Calculated properties

When NdPbSb3 (space group C2/m) is calculated with r²SCAN+rVV10 (remark: 4f moments left out), the net magnetic moment μ is 0.00 Bohr magnetons per atom.
When paramelaconite (Cu4O3) is calculated with DFT (PBE), the bulk modulus B0 is 119 GPa.
We ran DFT (PBE) on CsCl2 (space group R-3m) and found that its net magnetic moment μ is 0.00 Bohr magnetons per atom.
When LiVB4 (space group P6/mmm) is calculated with r2SCAN meta-GGA, the modulus of elasticity in shear is 108 GPa and the modulus of elasticity is 260 GPa.
We ran r²SCAN+rVV10 on K2NiSiSe4 (space group P1) and found that its calculated density is 3.77 g/cm³, its energy relative to the most stable decomposition products is 134 meV/atom and its energy of cohesion is 3.60 eV/atom.
We ran r2SCAN meta-GGA on ScRhTe (space group F-43m) and found that its volume per atom is 20.6 Å3/atom.
We ran r2SCAN meta-GGA on AcCdInO4 (space group P4122) and found that its volume per atom is 16.4 Å3/atom.
When Mg3IrO6 (space group R-3) is calculated with r2SCAN meta-GGA, the net magnetic moment μ is 0.00 Bohr magnetons per atom.
We ran r²SCAN+D4 on WTeSe (space group P63mc) and found that its volume per atom is 23.2 Å3/atom.
When NaGaTeO5 (space group P-1) is calculated with r2SCAN meta-GGA, the volume per atom is 12.9 Å3/atom.
We ran DFT (PBE) on antiperovskite Ce3InN and found that its calculated band-gap energy is 0.00 eV.
We ran DFT (PBE) on Cs2PtAs2 (space group Cmcm) and found that its formation energy per atom is -0.52 eV/atom.
We ran HSE06 hybrid DFT on calcium titanate (space group R-3c) and found that its calculated direct gap Eg^dir is 3.89 eV. In experiments on CaTiO3 (orthorhombic perovskite, Pnma), the smallest direct gap is 3.5 eV (Gamma-Gamma, approximate).
When Cs2ReOF4 (space group P4/mmm) is calculated with DFT (PBE), the formation energy per atom is -2.31 eV/atom.
We ran r2SCAN meta-GGA on MgZr2In4Sn (space group I4/mmm) and found that its modulus of elasticity in shear is 24 GPa and its modulus of elasticity is 64 GPa.
We ran r2SCAN meta-GGA on Na2Cu2F7 (space group C2/c) and found that its calculated band-gap energy is 0.00 eV.
We ran r²SCAN+U+V (U and V by linear response) on KVMoF6 (space group Pmmm) (element: Mo) and found that its r2SCAN+U+V max. site moment is 2.30 μ_B.
When Na4AgHgF8 (space group I4/mmm) is calculated with r2SCAN meta-GGA, the largest atomic magnetic moment is 0.47 μ_B, the μ0M is 0.00 T and the energy of the lowest non-ferromagnetic order relative to the ferromagnetic state is -42 meV per magnetic atom.
We ran r²SCAN+rVV10 on Hf2NF2 (space group P-3m1) and found that its calculated density is 10.93 g/cm³, its energy relative to the most stable decomposition products is 350 meV/atom, its energy of cohesion is 6.54 eV/atom and its N(EF) is 0.20 per eV per atom.
We ran r²SCAN+U on manganese(II) fluoride (space group I4/m) and found that its calculated density is 3.10 g/cm³ and its energy relative to the most stable decomposition products is 58 meV/atom. Measurements on MnF2 (rutile, P42/mnm) find a density of 3.924 g/cm³ (293 K, X-ray).
We ran r²SCAN+rVV10 on CsNaPtS2 (space group Cmc21) and found that its volume per atom is 27.0 Å3/atom.
We ran DFT (PBE) on FeCo2P2 (space group C2/m) and found that its net magnetic moment μ is 0.00 Bohr magnetons per atom.
When Bi2HfO4Se (space group P4/mmm) is calculated with r²SCAN+rVV10, the calculated density is 10.09 g/cm³, the energy relative to the most stable decomposition products is 70 meV/atom and the energy of cohesion is 5.31 eV/atom.
When BaTi2OTe2 (space group P4/mmm) (double counting: fixed, kelvin: 600) is calculated with PBEsol+DMFT at 600 K with a fixed double counting, the magnetic-ion character at the poorer band edge in DMFT, set to 0 if gapless or if a wide band determines the gap is 0.0 %.